First-principles data

formula & space group & case & functional & remark & surface energy [J/m^2] \\
\hline
AlMoSi & P3212, No. 153 & (11-21) surface plane & r2SCAN & - & 2.12 \\
CuFeO3 & R-3, No. 148 & (0001) surface plane & r2SCAN & - & 0.77 \\
MgSnN2 & Pna21 & (010) surface & r2SCAN & - & 1.76 \\
S2Y4Zn & Cmcm, No. 63 & (023) surface plane & r2SCAN & - & 1.02 \\
AuSb2Sm & P4/nmm, No. 129 & (112) surface plane & r2SCAN & - & 0.69 \\
CuCd2InS4 & I-42m & (111) surface & PBEsol & may be polar & 0.62 \\
AgTe2 & Pa-3, No. 205 & (201) surface plane & r2SCAN+rVV10 & - & 0.48 \\
AlS4Y5 & I4/m, No. 87 & (310) surface plane & r2SCAN & - & 0.70 \\